Formula	Space group	Case	Functional	Remark	Result
reaction Al(CH3CH(CH2)CH3)* → Al* + CH3CH(CH2)CH3* on Al/Cu-terminated η2-CuAl(001) (axes b < c < a)	-	-	harmonic transition-state theory on optB88-vdW//rev-vdW-DF2	the same calculation in rev-vdW-DF2 missed its lab check on barriers; the barrier may be too low, as DFT didn't follow the whole path	log10 of the forward rate constant in s⁻¹ (200 °C) 7.7; log10 of the forward rate constant in s⁻¹ (300 °C) 8.5; log10 of the forward rate constant in s⁻¹ (400 °C) 9.1; log10 of the backward rate constant in s⁻¹ (300 °C, per site at unit coverages) 6.2
(0001)-oriented wurtzite Zn₀.₆₇Mg₀.₃₃O between short-circuited aluminum-terminated RuAl(001) electrodes	-	8 cation planes thick, ordered alloy with zigzag chains of the rarer cation, CsCl-type RuAl strained to fit the film, abrupt single-domain model, at the interface that the polarization points toward	r²SCAN+rVV10	not checked against measurements; the electrode is strained by up to 5.9%; the film reconstructed here	areal density of contacts from the film's O to the electrode's Al 2.4 per nm²; shortest length of contacts from the film's O to the electrode's Al 1.86 Å; mean length of contacts from the film's O to the electrode's Al 1.87 Å; areal density of contacts from the film's Zn to the electrode's Al 13.5 per nm²; shortest length of contacts from the film's Zn to the electrode's Al 2.55 Å; mean length of contacts from the film's Zn to the electrode's Al 2.75 Å
Rh(hfac)(CO)2 adsorbed on Rh(211) precovered with 5.6 NH per nm²	-	1.78 nm² cell, hfac: hexafluoroacetylacetonate	optB88-vdW//rev-vdW-DF2	the same calculation in rev-vdW-DF2 missed its lab check on clean surfaces; it binds differently on the clean surface	change in adsorption energy from the clean surface (positive if weaker) 1.29 eV
amorphous indium zinc oxide with an atomic In:Zn ratio of 5:1	-	O atom (neighbours In at 2.00 Å (which has 4 O), In at 2.03 Å (5 O), In at 2.19 Å (5 O); 3.04 Å from the defect) at an O vacancy (charge +2; the missing O was bonded to 1 In and 2 Zn; nearest metals In at 2.4 Å, Zn at 2.4 Å, Zn at 2.7 Å, In at 3.6 Å and In at 3.7 Å), 1 eV broadening, energies calibrated against the measured ZnO peak	LAK with a full core hole on r²SCAN geometries	not checked against measurements; a learned potential made the glass	peak cross-section of the O K-edge absorption (1st of 3 peaks) 0.76 Mb; peak cross-section of the O K-edge absorption (2nd of 3 peaks) 0.52 Mb; peak cross-section of the O K-edge absorption (3rd of 3 peaks) 0.39 Mb
HCOOH on clean monoclinic HfO₂(001)	-	molecular adsorbate, areal density 0.95 nm⁻²	r²SCAN+rVV10	the surface is metastable, as it has a lower form; at best metastable, as a reacted form is lower in r2SCAN+rVV10; a bond of the surface opens	deformation energy of the surface 1.52 eV; deformation energy of the adsorbate 2.49 eV; interaction energy of the deformed adsorbate and surface -6.89 eV; nonlocal dispersion term of the adsorption energy -0.32 eV; zero-point energy change on adsorption 0.10 eV; highest harmonic wavenumber of the adsorbate 3522 cm-1
the reaction HCOOH* → CHOH* + O* on Ru(10-15) precovered with 1.2 dmbd per nm²	-	1.69 nm² cell, dmbd: 2,3-dimethylbutadiene	harmonic transition-state theory on RPBE//rev-vdW-DF2	-	log10 of the backward rate constant in s⁻¹ (300 °C, per site at unit coverages) -0.3
rutile tin dioxide	-	F_O–In_Sn center, charge +1, spin 1/2, about Cs symmetry, nucleus: Sn with 6 O at 2.04 to 2.09 Å, 4.79 Å from the atom with the most spin, mean of 2 alike	r²SCAN on HSE06 geometries	-	net spin on the atom (in its Voronoi cell) 0.000 electrons
an isolated pair of neutral Re and Tl atoms	-	lowest electronic state found, relative to the separate atoms	scalar-relativistic Hartree-Fock	not checked against measurements; lacks spin-orbit coupling, which matters here	interaction energy (1.2 Å apart) 148.2 eV; interaction energy (1.3 Å apart) 100.1 eV; interaction energy (1.4 Å apart) 68.72 eV; interaction energy (1.5 Å apart) 47.35 eV; interaction energy (1.6 Å apart) 32.60 eV; interaction energy (1.8 Å apart) 15.04 eV
wurtzite GaN	P63mc	F on N's site next to F on N's site, charge +1, spin 1/2, about C1 symmetry, nucleus: Ga with 1 F at 1.88 Å, 2 N at 1.92 to 1.93 Å and 1 Ga at 2.51 Å, 3.19 Å from the atom with the most spin	HSE06	this charge is never the stable one; the isotropic part lacks core polarization	principal ⁶⁹Ga hyperfine value (smallest in size) 1039 MHz; principal ⁶⁹Ga hyperfine value (middle in size) 1044 MHz; principal ⁶⁹Ga hyperfine value (largest in size) 1182 MHz
amorphous InGaZnO_x (In/Ga/Zn molar ratio 3/1/1)	-	O atom (neighbours Zn at 1.90 Å (which has 4 O), Zn at 1.91 Å (5 O), In at 2.01 Å (4 O); 1.8 Å from the defect) at an O vacancy with one H 4.0 Å away (charge -1; as H on metal; the missing O was bonded to 2 In and 2 Zn; the metals nearest to the vacant site are Ga at 1.6 Å, In at 1.6 Å, Zn at 2.1 Å, Ga at 3.2 Å and Zn at 3.4 Å)	LAK ΔSCF on r²SCAN geometries	not checked against measurements; a learned potential made the glass; it may ionize in a larger cell; metals trap two of the electrons, and in HSE06 such forms are almost never as stable as charge +1; without the cell's charged background, about 0.2 eV higher per unit of positive charge	core-level O 1s binding-energy shift (relative to its element's mean in the defect-free film) -1.41 eV
am-InGaZnO₄ with a surface OH concentration of 6.9 per nm²	-	C atom (in C5H14NOSn; bonded to 3 H and N; one of 2 alike) of the adsorbed product of the step O-Sn(iPr)(NMe2)2* + H2O → O-Sn(iPr)(NMe2)(OH)* + HNMe2 (earlier: Sn(iPr)(NMe2)3 binds at O-H and loses NMe2 as HNMe2), coverage 0.86 × 10¹⁴ cm⁻²	r²SCAN ΔSCF on r²SCAN+rVV10 geometries	its lab check passed, but had no case like this; one small patch, and a learned potential made the glass; the surface is metastable, as it has a lower form; the product may have lower forms	core-level C 1s binding energy (from the vacuum level of the adsorbate-free surface, calibrated to one measured line) 290.47 eV
TiN(111), with a full layer of O in the places of the next N, and H on one O in three	-	band of the umbrella of CH3 bonded to Si (3 modes per cell) at the reacting site after the step O-H* + SiMe3(NMe2) → O-SiMe3* + HNMe2, 0.9 nm² cell	r²SCAN+rVV10	such values missed their lab check in r2SCAN+rVV10; an idealized termination; the product may have lower forms	harmonic wavenumber of the band's lowest mode 1256 cm-1; harmonic wavenumber of the band's highest mode 1266 cm-1